First-principles data

r2SCAN+rVV10//rev-vdW-DF2 run on HCl(ads) on Cl-precovered Ir(111) with an Cl areal density of 7.8 × 10^14 cm⁻², slab area 1.03 × 10⁻¹⁴ cm² per cell (remark: the same calculation in rev-vdW-DF2 missed its lab check on clean surfaces; the search may have missed a lower arrangement of the layer; it binds differently on the clean surface) finished: weakening of adsorption relative to the clean surface (positive if weaker) = 0.14 eV
r2SCAN+rVV10//rev-vdW-DF2 run on Ru(C2H5)Cp(CO)2 adsorbed on Ru(10-15) precovered with 8.9 NH per nm², slab area 1.69 × 10⁻¹⁴ cm² per cell (remark: the same calculation in rev-vdW-DF2 missed its lab check on clean surfaces; it binds differently on the clean surface) finished: weakening of adsorption relative to the clean surface (positive if weaker) = 1.96 eV
optB88-vdW//rev-vdW-DF2 run on incoming O atom adsorbed on Rh(111) with 10.2 O per nm² already on the surface, slab area 1.57 × 10⁻¹⁴ cm² per cell (remark: the same calculation in rev-vdW-DF2 missed its lab check on clean surfaces; the clean surface's cell may differ in width) finished: weakening of adsorption relative to the clean surface (positive if weaker) = 0.96 eV
r2SCAN+rVV10//rev-vdW-DF2 run on MoOCl3 adsorbed on Mo(110) precovered with 23.2 B per nm², 1.12 nm² cell (remark: the same calculation in rev-vdW-DF2 missed its lab check on clean surfaces; an adsorbed state may be short-lived; it may split as it lands) finished: weakening of adsorption relative to the clean surface (positive if weaker) = 2.32 eV